Simulation summary

Q: What does r²SCAN give for Y2Zr3Ge4 (Pnma)?
A: The G is 65 GPa and the Young's modulus E is 161 GPa.

Task: estimate the r²SCAN result for Ba24Ge7O36(CO4) (I-4m2).
Answer: G 37 GPa and Young's modulus E 97 GPa